optB88-vdW//r2SCAN+rVV10 gives the reaction HfCl4 → HfCl3* + Cl* at a full inhibitor layer of butylphosphonic acid (bound by BuPO3H2 → PC4H10O3* + ½ H2; 5.9 per nm²) on bare Mo(110) surface (in-plane cell area 1.54 nm²) (remark: not checked against measurements; a product has no bond to the surface, and might desorb; includes a rearrangement of the surface; the inhibitors move aside, over an unknown barrier) a reaction energy (from the separated reactants to the adsorbed products) of -0.43 eV.
optB88-vdW//r2SCAN+rVV10 predicts that the reaction OH* + aniline → NHPh* + H2O on wurtzite-type CoO(0001) surface with a bridging OH coverage of 5.7 nm⁻² (model of the native oxide of Co) (in-plane cell area 1.40 nm²) (remark: not checked against measurements; this method nearly closes the oxide's gap) has a reaction energy (from the separated reactants to the adsorbed products) of -0.85 eV, a reaction energy (from the separated reactants to the separated products) of -0.08 eV and a desorption energy of the gaseous product of 0.77 eV.
HSE06-D3(BJ)//r2SCAN+rVV10 gives the reaction O-H* + RuCpEt(CO)2 → O-Ru(C5H5)(CO)2* + C2H6 (RuCpEt(CO)2 = dicarbonyl(cyclopentadienyl)(ethyl)ruthenium) on amorphous Ta2O5 with 4.7 OH per nm² (1.27 nm² cell) (remark: not checked against measurements; one patch of a glass that a learned potential made; the slab has a lower form) a reaction energy (from the separated reactants to the adsorbed products) of -1.69 eV, a reaction energy (from the separated reactants to the separated products) of -1.40 eV, a reaction energy (from the separated reactants to the separated products, with the surface annealed) of -1.53 eV and a desorption energy of the gaseous product of 0.29 eV.
ωB97M-V//r2SCAN+rVV10 predicts that the reaction O-SiMe3* + Hf(NEtMe)4 → O-Hf(NEtMe)3* + SiMe3(NEtMe) (inhibitor's displacement; following O-H* + SiMe3(NMe2) → O-SiMe3* + HNMe2; the grafted Si is bonded to one O of the surface) on SiO₂(101) surface (α-cristobalite) bearing 4.9 OH/nm² as single silanols (in-plane supercell area 1.63 nm²) (remark: not checked against measurements; other bonds change too) has a reaction energy (from the separated reactants to the separated products) of -2.00 eV and a reaction energy (from the separated reactants to the adsorbed products, before desorption) of -1.01 eV.
r2SCAN+rVV10//rev-vdW-DF2 predicts that the reaction RuO(dmbd)* → RuO* + dmbd* on Ru(10-11) (dmbd: 2,3-dimethylbutadiene) (remark: this method puts whole depositions too far uphill) has a reaction energy (each species adsorbed separately) of -0.15 eV.
r2SCAN+rVV10//rev-vdW-DF2 predicts that the surface reaction W(CH₃)* + H* → W* + CH₄* on the Si-terminated tetragonal WSi₂(112) surface (remark: this method puts whole depositions too far uphill) has a reaction energy (each species adsorbed separately) of 1.10 eV.
r2SCAN on r2SCAN+rVV10 geometries gives the reaction Si-N + HF → Si-F + H-N of one molecule with one Si-N bond in amorphous Si4O5N2 (lowest found in a search over such bonds) (remark: the same calculation in r2SCAN+rVV10 missed its lab check on reaction energies; a learned potential made the glass) a reaction energy (from the free gas and the empty glass, negative if favourable) of -2.79 eV.
RPBE//rev-vdW-DF2 predicts that the surface step RhH(PF₃)₄* + H* → Rh(PF₃)₄* + H₂* on the (111) face of rhodium (remark: this method puts whole depositions too far uphill; an adsorbed state has a lower form, perhaps behind a barrier) has a reaction energy (each species adsorbed separately) of -0.66 eV.
optB88-vdW//r2SCAN+rVV10 predicts that the reaction BuPO3H2* → BuPO3H2 at a full inhibitor layer of butylphosphonic acid (bound by BuPO3H2 + OH* → PC4H10O3* + H2O; 3.4 per nm²) on non-crystalline TiO₂ with 4.1 surface OH groups per square nanometer (in-plane cell area 1.46 nm²) (remark: r2SCAN+rVV10 missed its lab check on layers' densities and losses; one patch of a glass that a learned potential made) has a reaction energy (to the adsorbed products) of 1.19 eV, a reaction energy (to the separated products) of 2.93 eV and a desorption energy of the gaseous product of 1.74 eV.
r2SCAN+rVV10 gives the reaction Si-N + HCl → Si-Cl + H-N of one molecule with one Si-N bond in Si₃N₄ with an amorphous structure (representative scissile bond of 1.8 Å, attacked Si center 4-fold coordinated by N, departing N 3-fold by Si, angled 100° and 135° from that bond) (remark: this method missed its lab check on reaction energies; a learned potential made the glass; other bonds change too; the molecule splits at another bond first) a reaction energy (from the free gas and the empty glass, negative if favourable) of 1.24 eV.
rev-vdW-DF2 gives the reaction C2H6* → C2H5* + H* on Al/Rh-terminated RhAl(110) (remark: not checked against measurements) a reaction energy (each species adsorbed separately) of 0.31 eV.
r2SCAN+rVV10//rev-vdW-DF2 gives the reaction Ti(CH3NCH2)(N(CH3)2)2(Cp)* → Ti(N(CH3)2)2(Cp)* + CH3NCH2* on Si-terminated C49-TiSi2(021) (axes a < c < b) (remark: this method puts whole depositions too far uphill) a reaction energy (each species adsorbed separately) of -1.00 eV.
ωB97M-V//r2SCAN+rVV10 gives the etch step (*Cl)3(*O)(*OH)HfCl → the surface without it + HfCl4(g) (HfCl4 leaving; once the site has reacted with 4 HCl) on bare monoclinic HfO2(001) (1.06 nm² cell) (remark: not checked against measurements; it's only for a move to another site; the surface is metastable, as it has a lower form) a reaction energy (to the adsorbed products, before desorption) of -1.01 eV.
r2SCAN on r2SCAN+rVV10 geometries predicts that the reaction P-O + NH3 → P-NH2 + H-O of one molecule with one P-O bond in Si₃₂P₄O₇₄ model of phosphosilicate glass with one phosphorus atom per eight silicon atoms (lowest obtained in a survey of bonds of the same type) (remark: the same calculation in r2SCAN+rVV10 missed its lab check on reaction energies; the glass is a bond-switching model) has a reaction energy (from the free gas and the empty glass, negative if favourable) of -0.31 eV.
optB88-vdW//r2SCAN+rVV10 predicts that the reaction N-H* + MoCl5 → N-MoCl4* + HCl on amorphous Si₂N₂O with surface coverages of 1.7 nm⁻² for NH₂, 3.4 nm⁻² for OH and 3.4 nm⁻² for NH (in-plane cell area 1.18 nm²) (remark: not checked against measurements; its edge-sharing tetrahedra may be unusually reactive; one patch of a glass that a learned potential made; the slab has a lower form) has a reaction energy (from the separated reactants to the separated products) of -0.41 eV.
ωB97M-V//r2SCAN+rVV10 predicts that the reaction O-H* + InMe2(dmp) → O-InMe(dmp)* + CH4 (first ligand exchange; dmp = 3-dimethylaminopropyl) on hydroxylated beta-Ga₂O₃ (010) surface with 5.8 terminal and 5.8 bridging OH groups per square nanometre (in-plane supercell area 1.37 nm²) (remark: not checked against measurements; other bonds change too) has a reaction energy (from the separated reactants to the separated products) of -1.66 eV, a reaction energy (from the separated reactants to the adsorbed products, before desorption) of -1.92 eV and a desorption energy of the gaseous product of 0.26 eV.
rev-vdW-DF2 gives the dissociation of adsorbed SiF₃N(CH₃)₂ into adsorbed SiF₂N(CH₃)₂ and F on the Ni/Si-terminated NiSi(111) surface (remark: not checked against measurements) a reaction energy (each species adsorbed separately) of -1.30 eV.
RPBE//rev-vdW-DF2 predicts that the reaction AlClI3* → AlI3* + Cl* on Al-terminated θ-CuAl2(001) (remark: this method puts whole depositions too far uphill; an adsorbate has partly split) has a reaction energy (each species adsorbed separately) of -0.39 eV.
RPBE//rev-vdW-DF2 predicts that the dissociation of adsorbed CH₃NCH₂CH₂N into adsorbed CH₂NCH₂CH₂N and H on the Al/Ni-terminated NiAl(110) surface (remark: not checked against measurements) has a reaction energy (each species adsorbed separately) of 0.44 eV.
rev-vdW-DF2 gives acac(ads) + HCOOH(ads) → Hacac(ads) + HCOO(ads) on Ir(111) (Hacac: acetylacetone (enol), acac: acetylacetonate) (remark: not checked against measurements) a reaction energy (each species adsorbed separately) of -0.51 eV.
optB88-vdW//r2SCAN+rVV10 gives the reaction O-H* + Ru(EtCp)2 → O-Ru(EtCp)* + EtCpH (Ru(EtCp)2 = bis(ethylcyclopentadienyl)ruthenium) at a full inhibitor layer of acetylacetone (enol) (bound by Hacac + OH* → C5H7O2* + H2O; 3.0 per nm²), less one molecule per cell, on hydroxylated monoclinic ZrO2(-111), with 4.5 bridging OH per nm² (1.33 nm² cell) (remark: not checked against measurements; the reference layer relaxed to a lower form) a reaction energy (from the separated reactants to the adsorbed products) of 0.69 eV and a reaction energy (from the separated reactants to the separated products) of 1.10 eV.
optB88-vdW//rev-vdW-DF2 gives the elementary step CHCO* + * → CHC* + O* on W(110) (remark: not checked against measurements) a reaction energy (each species adsorbed separately) of -2.06 eV.
RPBE//rev-vdW-DF2 gives the reaction Al(EtCp)Cl* → AlCl* + (EtCp)* on Al/Co-terminated CoAl(110) (remark: this method puts whole depositions too far uphill) a reaction energy (each species adsorbed separately) of -0.10 eV.
optB88-vdW//r2SCAN+rVV10 gives the reaction MoO2Cl2 → MoO2Cl* + Cl* at a full inhibitor layer of butylphosphonic acid (bound by BuPO3H2 → PC4H10O3* + ½ H2; 5.4 per nm²) on bare Cu(111) surface (in-plane cell area 1.48 nm²) (remark: not checked against measurements; includes a rearrangement of the surface; the inhibitors move aside, over an unknown barrier) a reaction energy (from the separated reactants to the adsorbed products) of 0.78 eV.
optB88-vdW//rev-vdW-DF2 gives H atom transfer from adsorbed (CH₃)₃CNH₂ to the Si-terminated Mo₅Si₃(110) surface, leaving (CH₃)₃CNH* (remark: not checked against measurements) a reaction energy (each species adsorbed separately) of -0.88 eV.
rev-vdW-DF2 predicts that SiClCH₃* → CH₃* + SiCl* on Si-terminated NiSi₂(111) (remark: not checked against measurements) has a reaction energy (each species adsorbed separately) of -0.17 eV.
r2SCAN+rVV10 predicts that the reaction H* + H* → H2(g) (recombinative desorption) at neighbouring atoms of two dimers in one row (Si-H and Si-H) on otherwise clean 2×1-reconstructed Si(001) under an in-plane strain of −3.0% (in-plane supercell area 2.22 nm²) (remark: not checked against measurements; a state with two lone dangling bonds may have a lower, spin-polarized form) has a reaction energy (to the separated products) of 1.80 eV, a reaction energy (to the adsorbed products, before desorption) of 1.73 eV and a desorption energy of the gaseous product of 0.07 eV.
rev-vdW-DF2//r2SCAN+rVV10 predicts that the reaction Ru(tmm)(CO)3 → Ru(tmm)(CO)2* + CO* (Ru(tmm)(CO)3 = tricarbonyl(trimethylenemethane)ruthenium) at a full inhibitor layer of acetylacetone (enol) (bound by Hacac → C5H7O2* + ½ H2; 2.7 per nm²), less one molecule per cell, on bare Co(0001) surface (in-plane cell area 1.47 nm²) (remark: not checked against measurements) has a reaction energy (from the separated reactants to the adsorbed products) of -1.75 eV.
RPBE//rev-vdW-DF2 predicts that the dissociation step *Co(CO)₂ → *Co(CO) + *CO on the (110) facet of CoSi₂ terminated by both Co and Si (remark: this method puts whole depositions too far uphill) has a reaction energy (each species adsorbed separately) of -1.32 eV.
r2SCAN+rVV10//rev-vdW-DF2 predicts that the reaction Ti(C2H4)I3* → TiI3* + C2H4* on Al-terminated Al3Ti(110) (remark: this method puts whole depositions too far uphill; may include the slab's own magnetism) has a reaction energy (each species adsorbed separately) of 0.27 eV.
r2SCAN+rVV10 gives the reaction NH2* + butanal → N=C4H8* + H2O on AlN(0001) with every outermost Al atom capped, 75% by NH₂ and 25% by NH₃ (in-plane cell area 1.00 nm²) (remark: not checked against measurements; other bonds change too; the polar slab has an unscreened field) a reaction energy (from the separated reactants to the adsorbed products) of -0.12 eV, a reaction energy (from the separated reactants to the separated products) of 0.20 eV and a desorption energy of the gaseous product of 0.32 eV.
RPBE//rev-vdW-DF2 predicts that the dissociation of adsorbed CH₃NC(CH₃)NCH into adsorbed CH₃NC(CH₃)NC and H on the Co/Si-terminated CoSi(100) surface (remark: not checked against measurements) has a reaction energy (each species adsorbed separately) of 0.50 eV.